Simulation summary

With DFT (PBEsol), we obtain for TiW3CN3 (space group Pmm2) a DOS within ~0.2 eV of EF of 0.276 states/eV per atom, a shear modulus (VRH average) of 256.8 GPa, a VRH Young's modulus of 628.3 GPa, a Hill-averaged Poisson ratio of 0.223, a speed of sound (longitudinal, polycrystalline) of 7.265 km/s and a speed of sound (shear waves, polycrystal) of 4.336 km/s.
With DFT (LDA), we obtain for BaPd2P2 (space group P4/mmm) (on the lattice of CaPd2P2) a DOS within ~0.2 eV of EF of 0.302 states/eV per atom.
With DFT (r2SCAN), we obtain for CrNi3 (space group Pm-3m) (on the lattice of CrIr3) (remark: doubtful: the cells may be in different spin or electronic states, so their differences needn't come from the stated change) a DOS within ~0.2 eV of EF of 1.333 states/eV per atom, a Fermi velocity averaged over the Fermi surface of 2.344 10⁵ m/s, a degree of spin polarisation around EF of 17.32 % and a maximum spin magnetic moment on a single atom of 3.268 μB.
Calculations on HfZrRh6 (space group P4/mmm) (on the lattice of HfNbRh6) with rev-vdW-DF2 yield a DOS within ~0.2 eV of EF of 0.818 states/eV per atom.
Calculations on V2MoRu (space group P4/mmm) with DFT (r2SCAN) yield a DOS within ~0.2 eV of EF of 0.434 states/eV per atom, a Fermi velocity averaged over the Fermi surface of 4.847 10⁵ m/s, a shear modulus (VRH average) of 120.4 GPa, a VRH Young's modulus of 312.8 GPa, an elastic stiffness constant C11 of 405.4 GPa and an elastic stiffness constant C12 of 216.0 GPa.
With SCAN, we obtain for LiPdP (space group F-43m) (on the lattice of CuPdP) a DOS within ~0.2 eV of EF of 0.489 states/eV per atom and a Fermi velocity averaged over the Fermi surface of 7.619 10⁵ m/s.
With HISS, we obtain for K (space group Im-3m) (+2% biaxial strain in the (001) plane, other dimensions held) a DOS within ~0.2 eV of EF of 0.683 states/eV per atom and a Fermi velocity averaged over the Fermi surface of 9.357 10⁵ m/s.
Calculations on Ti3S3Se2Te (space group R3) with rVV10 yield a DOS within ~0.2 eV of EF of 0.353 states/eV per atom.
Calculations on InBPSb (space group P2_1/m) with OFR2 yield a DOS within ~0.2 eV of EF of 0.362 states/eV per atom.
Calculations on Mo2N (space group Pnnm) with OFR2 yield a DOS within ~0.2 eV of EF of 0.636 states/eV per atom.
With optB88-vdW, we obtain for Y2Zn4AlGa3 (space group C222) a DOS within ~0.2 eV of EF of 0.230 states/eV per atom.
With hybrid DFT (HSE06), we obtain for Pt2Co3 (space group R-3m) a DOS within ~0.2 eV of EF of 0.517 states/eV per atom, a degree of spin polarisation around EF of -52.01 % and a maximum spin magnetic moment on a single atom of 2.316 μB.